Computed values

Formula & Symmetry & Case & Method & Remark & Result \\
\hline
NiBF5 & C2/c & O substituting for F (site 1 of 3), 1 in 20 & r2SCAN & not the ground state & lattice constant a 7.316 Å; lattice constant b 7.106 Å; lattice parameter c 7.090 Å; mean dopant–neighbour distance over the 2 closest atoms 1.811 Å; relative change in mean atomic volume -0.014 % \\
La3Ag2Al7 & R-3m & - & optB88-vdW & - & density of electronic states g(E) within roughly 0.4 eV on either side of the Fermi level 0.431 states/eV per atom \\
Zr$_{2}$TiPd$_{3}$GeSi$_{2}$ & Imm2, No. 44 & - & PBEsol & doubtful & electron effective mass 0.79 m_e \\
CoPt$_{3}$Ni$_{3}$ & Imm2, No. 44 & - & SevenNet-0 (machine-learned potential) & - & bulk elastic modulus 218 GPa \\
La$_{3}$BiO & R-3m, No. 166 & N-on-O substitution, 1 in 9 & HSE06 & - & substitution energy 2.46 eV \\
Ca4Zn2Cd2AsP3 & Pm & - & HSE06 & - & ρ 4.051 g/cm3; mean nearest-neighbour distance 2.691 Å; lattice constant a 6.832 Å; lattice constant b 4.168 Å; lattice parameter c 10.03 Å; angle β between the conventional lattice vectors a and c 101.2 deg \\
MgYPdAu & F-43m, No. 216 & (110) facet, 7.2 Å film & rMS-RPBEl & doubtful: it includes the strain energy of another functional's geometry & surface energy 0.96 J m⁻² \\
Sr2Au6AgZn & C2/m & neutral Zn interstitial, 30-atom cell & r2SCAN & - & density of electronic states g(E) within roughly 0.4 eV on either side of the Fermi level 0.326 states/eV per atom \\
Rb$_{2}$SrSnTe$_{4}$ & I-42m, No. 121 & - & PET-OMat-S (machine-learned potential) & - & atomic volume 41.0 Å³ per atom \\
Sc$_{2}$In$_{2}$AlGa$_{2}$N$_{7}$ & Cm, No. 8 & - & PBEsol & - & electron effective mass 0.21 m_e \\
Ba$_{6}$Mo$_{3}$WO$_{18}$ & R3, No. 146 & - & PBEsol & - & atomic volume 14.5 Å³ per atom \\
ordered Ta$_{0.5}$Nb$_{0.5}$N & P-62m, No. 189 & (10-10) facet, 5.9 Å film & PBEsol & doubtful & density of electronic states g(E) within roughly 0.2 eV on either side of the Fermi level 0.623 states/eV per atom \\
PtAu$_{2}$Zn & P4mm, No. 99 & Ni-on-Zn substitution, 1 in 8 & mBEEF & doubtful: it includes the strain energy of another functional's geometry & substitution energy 0.83 eV \\
TaNbWMo$_{3}$ & P2$_{1}$/m, No. 11 & - & PBEsol & - & atomic volume 16.0 Å³ per atom \\
Ta$_{3}$V$_{3}$Rh$_{2}$ & R32, No. 155 & - & MACE-MPA-0 (machine-learned potential) & - & bulk elastic modulus 219 GPa \\
CaMg$_{2}$La & Fm-3m, No. 225 & neutral Ca monovacancy, 32-atom cell & r2SCAN & - & density of electronic states g(E) within roughly 0.4 eV on either side of the Fermi level 0.850 states/eV per atom \\